Calculated properties

Formula, Symmetry, Theory, net magnetic moment μ [μ_B/atom]
Gd2In3Sn3, #47, r2SCAN+rVV10, 0.00
Ca2Bi2Se5, #164, DFT-r2SCAN, 0.00
ordered CuAlSe1.5S0.5, #5, DFT-HSE06, 0.00
N3S3F3, #148, HSE06+D3, 0.00
perovskite-type EuRh3B, -, r2SCAN+rVV10, 1.11
chalcopyrite CdSiAs2, #122, r2SCANh, 0.00
Ga2SiS, #122, rev-vdW-DF2, 0.00
PdAuSb2, #164, DFT-r2SCAN, 0.00
NaPO3, #2, DFT-r2SCAN, 0.00
Al2Si2O7, #15, DFT-r2SCAN, 0.00
post-perovskite NaIrO3, -, DFT-PBEsol, 0.00
tetragonal inverse spinel Zn2GeO4, -, DFT-HSE06, 0.00
VFe3Si2, #12, DFT-r2SCAN, 0.00
ordered In0.5Ga0.5Bi, #129, r2SCAN+rVV10, 0.00
TiGeO4, #65, DFT-HSE06, 0.00
SrGeSe2, #26, DFT-r2SCAN, 0.00
Sc2Si3O9, #193, DFT-r2SCAN, 0.00
ordered Hf0.25Ti0.75Ru, #166, DFT-r2SCAN, 0.00
ScPd6Si4, #187, DFT-r2SCAN, 0.00
KLuZnSe3, Cmcm, DFT-HSE06, 0.00
Zr3Ge2, #127, r2SCAN+rVV10, 0.00
scheelite ScVO4, -, r2SCAN+rVV10, 0.00
α-MnSO4, -, r2SCAN+U, 0.00
Sc2AlH2, #164, DFT-r2SCAN, 0.00
Ru63Sb, #42, DFT-r2SCAN, 0.00
Y2FeC2, #62, r2SCAN+rVV10, 0.13
ordered Ag2Te0.5S2.5, #8, r2SCAN+rVV10, 0.00
PtZr7O16, P1, DFT-r2SCAN, 0.08
Hg2GeSe4, #82, DFT-r2SCAN, 0.00
Ta11Ga4, #10, DFT-r2SCAN, 0.00
ordered In1.9375Ga0.0625Se2S, #8, HSEsol, 0.00
CuPdSe2, Pmna, DFT-r2SCAN, 0.00